r2SCAN+rVV10 run on BPSG (Si₂₈B₆P₄O₇₅ model, Si:B:P = 14:3:2), reaction P-O + HCl → P-Cl + H-O of one molecule with one P-O bond, at one 1.56 Å bond between the attacked P (bonded to 4 O) and the leaving O (bonded to 1 P and 1 Si, bond angle 134°), selected for its low transition state (remark: this method missed its lab check on reaction energies; the glass is a bond-switching model) finished: reaction energy relative to the gas-phase molecule and the pristine glass (negative = exothermic) = 0.63 eV
LAK on r2SCAN geometries run on a-In–Ga–Zn–O with cation ratio In:Ga:Zn = 3:1:2, In atom (bonded to 6 O; 3.69 Å from the defect) at an O vacancy holding one H (charge -1; as H on metal; the missing O was bonded to 1 In and 2 Zn; nearest metals Zn at 1.8 Å, In at 1.9 Å, Zn at 1.9 Å, In at 3.1 Å and Ga at 3.5 Å) (remark: such values missed their lab check, which had only other elements; a learned potential made the glass; it may ionize in a larger cell; metals trap two of the electrons, and in HSE06 such forms are almost never as stable as charge +1) finished: ¹¹⁵In nuclear quadrupole coupling constant (C_Q) = -253 MHz
RPBE on rescaled r2SCAN geometries run on vanadium aluminum carbide (V₂AlC) (P6₃/mmc, #194), Cl trapped at a vacancy of Al, Cl coordinated by 3 V (remark: not checked against measurements) finished: vacancy trapping energy of interstitial chlorine neglecting zero-point energy (positive when trapping is favorable) = 3.65 eV, zero-point-corrected vacancy binding energy E_bind of interstitial Cl (ZPE from r2SCAN, positive when binding is favorable) = 3.67 eV
r2SCAN+rVV10//rev-vdW-DF2 run on the reaction Al(N(CH3)2)(dmap)* → Al(dmap)* + N(CH3)2* on Al/Cu-terminated θ-CuAl2(101), dmap: 1-dimethylamino-2-propoxide (remark: the same calculation in rev-vdW-DF2 missed its lab check) finished: intrinsic activation energy of the surface step, from the adsorbed reactant = 0.88 eV
detailed balance with unit sticking on RPBE//rev-vdW-DF2 run on adsorbed CH₃NC(CH₃)NCH₂ on Co/Si-terminated CoSi₂(110) (remark: the same calculation in rev-vdW-DF2 missed its lab check on binding energies) finished: log₁₀ of the desorption rate coefficient in s⁻¹ at 200 °C = -1.2, log₁₀ of the desorption rate coefficient in s⁻¹ at 300 °C = 2.4, log₁₀ of the desorption rate coefficient in s⁻¹ at 400 °C = 4.9
DD-PBE0 on HSE06 geometries run on gallium(III) arsenide (GaAs), Sn-for-Ga substitution adjacent to As on the Ga site (Sn_Ga–As_Ga), charge 0, spin 1/2, about Cs symmetry, nucleus: As with 4 Ga at 2.44 to 2.45 Å, 5.56 Å from the atom with the most spin finished: ⁷⁵As nuclear quadrupole coupling constant = -12.5 MHz, N↑ − N↓ in the atom's Voronoi cell = 0.014 electrons
rev-vdW-DF2 run on H adatom on Si-terminated PtSi(011) (axes b < a < c) at an Pt precoverage of 7.6 nm⁻², slab area 1.58 × 10⁻¹⁴ cm² per cell (remark: this method missed its lab check on clean surfaces; the surface itself rearranges; the layer rearranges into a lower form than its reference) finished: ΔEf (vs. H₂(g)) = -0.61 eV, E_ads − E_ads(clean surface), positive if weaker = 0.03 eV
HSE06 run on rutile titania, Al-for-Ti substitution (Al_Ti), total magnetization (μB): 2 for q = +1, 1 for q = 0 (remark: depends on the cell's size; the host also self-traps holes; such energies were too low in their lab check) finished: vertical hole photoionization energy of the defect in charge state +1 = 1.75 eV
HSE06 on r2SCAN geometries run on amorphous In₂O₃, In atom (bonded to 6 O and 1 H; to 6 O without the defect; 2.23 Å from the defect) at interstitial H (charge -1; as H on metal; nearest metals In at 1.7 Å, In at 2.2 Å, In at 2.6 Å, In at 2.8 Å and In at 2.9 Å) (remark: such values missed their lab check, which had only other elements; a learned potential made the glass; usually not the lowest form at this charge) finished: ¹¹⁵In nuclear quadrupole coupling constant (C_Q) = 239 MHz
HSE06 run on monoclinic zirconium dioxide (P2₁/c, #14), Si-for-Zr substitution adjacent to a Ca-for-Zr substitution (Si_Zr–Ca_Zr), lowest-energy structure taken separately for each charge (remark: not checked against measurements) finished: relaxation volume in charge state -2 with the Fermi level at the valence band maximum = 7.6 Å3, Ω_rel for q = -2 with EF at the conduction-band minimum = 8.7 Å3, dΔE_f/dε for (001) in-plane biaxial strain (positive in tension), q = -2, εF = 0 at the VBM = -143 meV/%, dE_f/dε (uniaxial stress ∥ [100], tensile ε > 0, q = -2, EF = E_VBM) = -174 meV/%
HSE06 run on O_i point defect near the interface of a-Al₂O₃ on a-InGaZn₄O₇, 0.1 Å deep in the amorphous Al₂O₃ measured from interface #1, number of bonds: 2 to O for charge +2 e, 2 to Al and 3 to Zn for charge -2 e (remark: one site in one model; a metastable level; the glass itself may hold the carrier; not converged with the cell's size; its depth differs with its charge; this method missed its lab check; includes rebonding) finished: vertical trap level ET − EV(a-InGaZn₄O₇) for charge +1 → 0 = 2.26 eV, structural relaxation energy after vertical charging, q = +1 to q = 0 = 1.62 eV, ΔQ between the relaxed geometries of charge states +1 and 0 = 21.0 amu^½ Å
rev-vdW-DF2//r2SCAN+rVV10 run on β-Si₃N₄(0001) terminated with 6.0 NH₂ and 6.0 NH groups per nm², reaction N-Si(SiCl3)Cl2* + N2H4 → N-Si(SiCl3)Cl(NHNH2)* + HCl (co-reactant's ligand exchange; following N-H* + Si2Cl6 → N-Si(SiCl3)Cl2* + HCl; the grafted Si is bonded to one NH of the surface; SiCl3 = trichlorosilyl), slab model with a 1.50 nm² lateral cell (remark: r2SCAN+rVV10 missed its lab check on barriers; a higher saddle may lie on the way) finished: ΔE‡ (from the adsorbed state) = 0.88 eV, apparent activation energy (TS relative to the separated reactants) = 0.16 eV, Eb,rev referenced to the adsorbed products = 0.78 eV, energetic span of the reaction path, desorption included (largest rise from any state to a later one) = 1.08 eV
r2SCAN+rVV10//rev-vdW-DF2 run on MoOCl₃* → MoOCl₂* + Cl* on the Si-terminated Mo₅Si₃(110) surface (remark: the same calculation in rev-vdW-DF2 missed its lab check; a bond is so stretched that an adsorbate may be little more than its pieces; the barrier may be too low, as DFT didn't follow the whole path) finished: intrinsic activation energy of the surface step, from the adsorbed reactant = 0.19 eV
HSE06 run on Cl_i point defect near the interface of a-SiO₂ on a-InGaZnO₄, 0.1 Å deep in the amorphous InGaZnO₄ measured from interface #2, number of bonds: 1 to O for charge +1 e, 1 to In and 1 to Si for charge -1 e (remark: one site in one model; this method missed its lab check) finished: A_iso(35Cl) of the atom with the highest spin population, q = 0 = 77.0 MHz
r²SCAN run on amorphous InZnO_x (In/Zn = 1/1), O atom (bonded to 4 In at 2.09 to 2.29 Å), quenched sample no. 5, free of defects (remark: such values missed their lab check; a learned potential made the glass; the sign means little, as η is near 1) finished: electric quadrupole coupling constant C_Q of the O-17 nucleus = -2.74 MHz, EFG tensor asymmetry = 0.91
DD-PBE0 run on H_i in amorphous InGaZnO₄ generated with a cooling rate of 270 K/ps, 168-atom model no. 8 (remark: a learned potential made the glass; the activation energy is too high, to judge by measurements) finished: long-range migration barrier from the lowest-energy site, charge state +1 = 0.99 eV
PBE0-D3(BJ)//ωB97X-D3(BJ) run on the reactant complex of the gas-phase insertion SiCl(CH3)3 + SiHCl → CH3Si(CH3)2SiHCl2, singlet (remark: not checked against measurements) finished: enthalpy at 298 K with respect to the infinitely separated reactants = -42.2 kJ/mol
rev-vdW-DF2 run on SiH₂I/TaSi₂(101̄2) (Si termination, CH₃O precoverage 7.9 nm⁻²), slab area 1.53 × 10⁻¹⁴ cm² per cell (remark: the surface itself rearranges; the layer rearranges into a higher form than its reference, and a lower one may exist; the layer has a lower arrangement that the search missed; the search may have missed a lower arrangement of the layer; may include a further rebuilding of the surface) finished: adsorbate net charge from Bader charge analysis = -0.55 e, work-function difference between the surface with and without the adsorbate = 0.70 eV, maximum harmonic vibrational wavenumber of the adsorbate = 2093 cm⁻¹
ωB97M-V//ωB97X-D3(BJ) run on product complex for the gas-phase ligand-exchange reaction AlF₃ + SiCl(CH₃)₃ → AlClF₂ + SiF(CH₃)₃, calculated as a singlet (remark: not checked against measurements) finished: enthalpy at 298 K with respect to the infinitely separated reactants = -122.2 kJ/mol
HSE06 run on 4H-silicon carbide, Sc-for-Si substitution adjacent to a P-for-C substitution (Sc_Si–P_C), 4H polytype, charge +1, spin 1/2, on the quasi-cubic site of C and the quasi-cubic site of Si, about Cs symmetry, nucleus: P with 3 Si at 2.14 to 2.16 Å and 1 Sc at 2.43 Å, part of the defect, 3.32 Å from the atom with the most spin (remark: the isotropic part lacks core polarization) finished: ³¹P A-tensor principal component of least magnitude = -3.34 MHz, ³¹P A-tensor principal component of second-largest magnitude = -3.78 MHz, ³¹P principal hyperfine coupling constant (largest in magnitude) = 5.29 MHz
r2SCAN+rVV10 run on initially clean Cu₂O(111) with 4.8 adsorbed HBr molecules per nm², periodic surface cell, 1.24 nm² in area (remark: a rebuilt layer, which a real surface needn't reach; from a provisional projection) finished: mean ICOHP of the intact O–Cu back bonds before modification, for surface O bonded to 1 H of the added atoms = -3.27 eV, post-modification mean ICOHP of surviving back bonds to Cu at surface O bonded to 1 added H = -2.61 eV
RPBE//r2SCAN+rVV10 run on GaN(10-10), with one F on each top Ga and one H on each top N, after adsorbing 2.0 HF per nm², removal of one surface atom as NH3(g), 0.99 nm² cell (remark: not checked against measurements; an upper bound) finished: minimum removal energy over the sites sampled, any ligands coming from the surface = 1.93 eV
rev-vdW-DF2 run on dissociation of adsorbed Rh(CH₂CHCH₂)(CO) into adsorbed Rh(CO) and CH₂CHCH₂ on the Al/Rh-terminated RhAl(110) surface bearing 4.9 AlCl per nm², slab area 1.01 × 10⁻¹⁴ cm² per cell finished: stretched Rh-C bond length in the TS geometry (bond breaking) = 3.49 angstrom, transition-state imaginary-mode wavenumber with immobile slab atoms, sign dropped = 112 cm⁻¹, total net Bader charge of the adsorbed species in the TS geometry = -1.75 e, zero-point vibrational energy correction to the forward reaction barrier = -0.03 eV
RPBE on r2SCAN geometries run on Ta2C (P-3m1), interstitial Pt (remark: not checked against measurements) finished: Pt defect formation energy (reference: elemental bulk Pt) = 5.02 eV
r2SCAN+rVV10 run on polar orthorhombic (Pca21) Hf0.75Zr0.25O2 with La on 6.25% of the cation sites and compensating vacancies on 1.56% of the O sites, stress-free, one quasi-random Hf23Zr7La2O63 cell finished: mean anion polar displacement (fluorite reference) = 0.277 angstrom
r²SCAN run on S on the Si site at the (114)[11̄0] symmetric tilt grain boundary in C11b MoSi₂, solute on the Si site 1.6 Å away from the interface plane, boundary area of 0.81 nm² per solute atom (remark: not checked against measurements) finished: energy change on moving the solute from a substitutional site in bulk MoSi₂ to the segregation site = -0.74 eV
CCSD(T)//ωB97X-D3(BJ) run on the gas-phase oxidative addition RhCl(CO) + HF → RhHClF(CO) (remark: the same calculation in ωB97M-V missed its lab check on activation energies; its basis overbinds saddles with such heavy atoms, so the barrier is probably too low) finished: H(TS) − H(separated reactants) at 298 K on the triplet (S = 1) surface = 147.0 kJ/mol
PBEsol run on a-SiO₂ terminated by OH at an areal density of 4.1 nm⁻², band of the Si-O stretch of OH bonded to Si (the 2nd highest in wavenumber of 3 such; 2 modes per cell) at the reacting site before the step O-H* + O-SiMe2(NMe2)* → (O)2SiMe2* + HNMe2 (earlier: SiMe2(NMe2)2 binds at O-H and loses NMe2 as HNMe2), computational cell 1.5 nm² in area (remark: one small patch, and a learned potential made the glass) finished: average bond length for the stretching mode = 1.606 angstrom
HSE06 on r2SCAN geometries run on amorphous GaZnO_x (Ga/Zn = 1/5), Zn atom (bonded to 5 O; 3.64 Å from the defect) at an O vacancy holding one H (charge +1; as H on metal; the missing O was bonded to 4 Zn; nearest metals Zn at 1.9 Å, Zn at 2.0 Å, Zn at 2.0 Å, Zn at 2.4 Å and Zn at 3.1 Å) (remark: such values missed their lab check; a learned potential made the glass) finished: QCC C_Q for Zn-67 = -13.4 MHz
rev-vdW-DF2 run on SiHCl₃(ads) → SiCl₃(ads) + H(ads) on TiSi₂(111) (C54 phase, Si termination, I precoverage 5.9 nm⁻²), slab area 1.36 × 10⁻¹⁴ cm² per cell (remark: the layer has a lower arrangement that the search missed; the barrier may be too high, as the path starts above the reactants' lowest state; the surface itself rearranges; the layer rearranges into a higher form than its reference, and a lower one may exist) finished: stretched Si-H bond length in the TS geometry (bond breaking) = 1.60 angstrom, transition-state imaginary-mode wavenumber with immobile slab atoms, sign dropped = 103 cm⁻¹, total net Bader charge of the adsorbed species in the TS geometry = -0.32 e, zero-point vibrational energy correction to the forward reaction barrier = -0.05 eV
ωB97M-V/SMD//B3LYP-D4 with no outer waters and a literature proton hydration energy run on aqueous-phase deprotonation step [Mg(C₂O₄)(H₂O)₄] → [Mg(C₂O₄)(OH)(H₂O)₃]⁻ + H⁺, ligand, in any protonation state: oxalate (remark: this method missed its lab check; the method's mean absolute error on like measurements is 4.1 log units) finished: dissociation constant (pKa, 25 °C) = 13.9, standard Gibbs free energy change for the reaction at 25 °C = 79.2 kJ/mol
rev-vdW-DF2 run on Si0.5Ge0.5(100), with OH on each dimer's Si and H on its Ge, on alternate sides of the row, band of the antisymmetric Si-O stretch of O bonded to two Si (one mode per cell) at the reacting site after the step O-H* + SiMe3(NMe2) → O-SiMe3* + HNMe2, 1.2 nm² cell (remark: one random arrangement of the alloy; the product may have lower forms) finished: average bond length for the stretching mode = 1.655 angstrom